Simulation summary

amorphous HfO2 with 6.7×10¹⁴ OH/cm², reaction C8H18O3P* + H2O → OctPO3H2 + OH* at a full inhibitor layer of octylphosphonic acid (bound by OctPO3H2 + OH* → PC8H17O3* + H* + H2O; 5.0 per nm²), supercell area of 1.19 nm² by r2SCAN+rVV10 (remark: this method missed its lab check on layers' densities and losses; a higher saddle may lie on the way; an unconfirmed saddle; one patch of a glass that a learned potential made; other bonds change too; the top comes before the co-reactant splits) -> activation barrier relative to the adsorbed state 0.83 eV, transition-state energy relative to the separated reactants 0.53 eV